DFT results

[harmonic transition-state theory on optB88-vdW//rev-vdW-DF2] elementary step AlH3(N(CH3)3)(ads) → AlH3(ads) + N(CH3)3(ads) on Mo(110) bearing a F precoverage of 10.7 nm⁻², surface cell area 1.12 nm² (remark: the same calculation in rev-vdW-DF2 missed its lab check on clean surfaces' barriers; the layer rearranges into a higher form than its reference, and a lower one may exist; an adsorbed state may be short-lived; it may split as it lands; the layer has a lower arrangement that the search missed; the barrier may be too high, as the path starts above the reactants' lowest state; only an estimate, as no saddle converged; may be too fast, as any rise to the separated fragments isn't counted): log10 of the forward rate constant in s⁻¹ (200 °C) = -5.6, log10 of the forward rate constant in s⁻¹ (300 °C) = -2.2, log10 of the forward rate constant in s⁻¹ (400 °C) = 0.1
[DFT (r2SCAN)] amorphous In-Zn oxide (In:Zn = 5:1), In atom (with a share of the trapped electrons; neighbours O at 2.07, 2.15, 2.26, 2.33 and 2.37 Å; nearest metal In at 2.89 Å; 4.11 Å from the defect) at interstitial H (charge -1; as a hydroxyl; nearest metals In at 2.5 Å, In at 2.5 Å, In at 2.6 Å, In at 2.9 Å and In at 2.9 Å) (remark: not checked against measurements; a learned potential made the glass; the structure isn't a minimum in HSE06; it may ionize in a larger cell; metals trap two of the electrons, and in HSE06 such forms are almost never as stable as charge +1; includes a lasting rearrangement of the glass; without the cell's charged background, about 0.2 eV higher per unit of positive charge; with the core hole its sign may differ): initial-state In 1s binding-energy shift (relative to its element's mean in the defect-free film) = 0.39 eV, initial-state In 1s binding-energy shift (relative to the same atom without the defect) = 0.23 eV
[PBEsol on HSE06 geometries] 4H-SiC [P63mc], Ti on Si's site next to interstitial C, 4H polytype, charge +1, spin 1/2, on the quasi-cubic site of Si, about Cs symmetry, nucleus: C with 1 C at 1.29 Å, 1 Si at 1.78 Å and 1 Ti at 2.07 Å, part of the defect, 1.29 Å from the atom with the most spin (remark: this charge is never the stable one): isotropic ¹³C hyperfine coupling a = -2.50 MHz, axial ¹³C hyperfine coupling b (A∥ = a + 2b) = 15.0 MHz, net spin on the atom (in its Voronoi cell) = 0.141 electrons
[r²SCAN molecular dynamics] initially bare W(110) after adding 7.1 Cl per nm², one impact of a neutral 25 eV Ar atom, incident at 0° to the surface normal, trajectory 1.48 Å from Cl (height 1.9 Å above the top) and 0.57 Å from a top-level W, 0 K slab, depth zero at the host's highest atom and increasing inward (remark: one trajectory, not a mean): kinetic energy of the slab (at 226.2 fs) = 7.70 eV
[r²SCAN ΔSCF on r²SCAN+rVV10 geometries] surface-fluorinated bixbyite Y2O3(111) (3.1 F_br/nm²), Cl atom (bonded to 2 Y of the surface) of reacted SiMe3Cl (split into C3H9Si (on O) and Cl (on Y)), surface coverage 0.52 nm⁻² (remark: its lab check passed, but had no case like this; other products may be lower): core-level Cl 2p3/2 binding energy (from the vacuum level of the adsorbate-free surface, calibrated to one measured line) = 202.93 eV
[rev-vdW-DF2//r²SCAN+rVV10] Ge(100)-(2×1) with one H on each dimer atom and adsorbed NO, coverage 0.78 per nm², reacted: its N on 2 Ge, inserted into a surface bond, and in the surface 1 Ge-Ge bond opened (remark: not checked against measurements; other products may be lower): reactive adsorption energy from the gas (negative if exothermic) = -0.69 eV
[rev-vdW-DF2] a single Bi adatom on θ-TaN(0001), with a full layer of NH in the places of the next N (remark: it has partly or wholly broken a bond of the surface; an idealized termination): distance to the nearest H atom (at its lowest site) = 1.85 Å, height above the clean surface's outermost atom (at its lowest site) = 1.09 Å, Bader charge (at its lowest site) = 0.68 e, magnitude of its Hirshfeld spin moment (at its lowest site) = 0.23 μB
[rev-vdW-DF2] C/Ni(111) (ferromagnetic), most favorable site, 2.1 C atoms nm⁻²: vibrational frequency of C in the fixed host (lowest of three modes) = 533 cm⁻¹, vibrational frequency of C in the fixed host (middle of three modes) = 537 cm⁻¹, vibrational frequency of C in the fixed host (highest of three modes) = 570 cm⁻¹
[ωB97M-V/C-PCM//B3LYP-D4] aqueous cleavage of the In-O bond of In(OH)2(H2O)-OSn(OH)3 (a cluster model of an oxide of In, Ga, Zn or Sn, such as IGZO or ITO) by F⁻, microsolvated by 3 extra waters, 1 mol/L etchant, metal binds the entering ligand first (remark: this method missed its lab check; includes the metal's uptake of water; the metal may hold too few waters; forms with a further bridge, which can be much lower, were left out): Gibbs energy of the intermediate relative to the separated reactants (with the bond whole and a new group other than water on the metal, 25 °C) = -130.9 kJ/mol
[DFT (r2SCAN)] hexagonal AlCV2 [P6_3/mmc], B at a vacancy trap on the C sublattice, B coordinated by 6 V, vacancy formation energy included, referenced to α-rhombohedral B and elemental C (remark: not checked against measurements): solution energy (without zero-point energy) = 0.78 eV
[r²SCAN+rVV10] GaN(10-10) surface with one NH2 bonded to each topmost Ga atom and one H to each topmost N atom, reaction N-Ga(NMe2)2* + NH3 → N-Ga(NH2)(NMe2)* + HNMe2 (co-reactant's ligand exchange; following N-H* + Ga(NMe2)3 → N-Ga(NMe2)2* + HNMe2; the grafted Ga is bonded to one NH and one NH2 of the surface), 0.99 nm² supercell: highest occupied level of the slab (before the step, relative to vacuum) = -4.46 eV, lowest unoccupied level of the slab (before the step, relative to vacuum) = -3.09 eV, highest occupied level of the slab (after the step, with any gaseous product gone, relative to vacuum) = -4.84 eV, lowest unoccupied level of the slab (after the step, with any gaseous product gone, relative to vacuum) = -2.54 eV
[PBEsol on HSE06 geometries] monoclinic O2Zr [P2_1/c], vanadium-on-Zr substitution, charge +2, spin 1/2, about C1 symmetry, nucleus: O with 3 Zr at 2.15 to 2.22 Å and 1 O at 2.42 Å, with the most spin (remark: a lower, rearranged state exists): isotropic ¹⁷O hyperfine coupling a = -25.4 MHz, axial ¹⁷O hyperfine coupling b (A∥ = a + 2b) = -86.4 MHz, quadrupole coupling eQVzz/h of ¹⁷O = -8.11 MHz, net spin on the atom (in its Voronoi cell) = 0.566 electrons